{"formula": "Ti3NbAs5", "sg": "Cm", "xc": "r²SCAN+rVV10", "crystallographic density Dx [g/cm^3]": 6.36, "energy above the convex hull of competing phases [meV/atom]": 42, "E_coh per atom [eV/atom]": 4.98, "DOS at the Fermi level [per eV per atom]": 0.59}
{"formula": "Au₂ScRuO₆", "sg": "Pmma, orthorhombic", "xc": "DFT-r2SCAN", "crystallographic density Dx [g/cm^3]": 8.41, "energy above the convex hull of competing phases [meV/atom]": 78, "E_coh per atom [eV/atom]": 4.74, "DOS at the Fermi level [per eV per atom]": 0.14}
{"formula": "CaFeAs₂", "sg": "P2₁/m, monoclinic", "xc": "DFT-PBEsol", "crystallographic density Dx [g/cm^3]": 5.51, "DOS at the Fermi level [per eV per atom]": 0.30}
{"formula": "Mg₂MoO₄", "sg": "P4₁22, tetragonal", "xc": "r²SCAN+U", "crystallographic density Dx [g/cm^3]": 4.39}
{"formula": "Li₃NbO₃", "sg": "Pmn2₁, orthorhombic", "xc": "DFT-r2SCAN", "crystallographic density Dx [g/cm^3]": 3.97, "E_coh per atom [eV/atom]": 5.09}
{"formula": "AuGa₃O₆", "sg": "P2/m, monoclinic", "xc": "r²SCAN+rVV10", "crystallographic density Dx [g/cm^3]": 7.02, "energy above the convex hull of competing phases [meV/atom]": 45, "E_coh per atom [eV/atom]": 4.61}
{"formula": "Cs₄Os₂O₃Br₉", "sg": "I4/mmm, tetragonal", "xc": "r²SCAN+rVV10", "crystallographic density Dx [g/cm^3]": 4.86, "energy above the convex hull of competing phases [meV/atom]": 28, "E_coh per atom [eV/atom]": 3.57}
{"formula": "CaZnMnN₂", "sg": "P3m1, trigonal", "xc": "DFT-r2SCAN", "crystallographic density Dx [g/cm^3]": 5.01, "energy above the convex hull of competing phases [meV/atom]": 99, "E_coh per atom [eV/atom]": 3.89}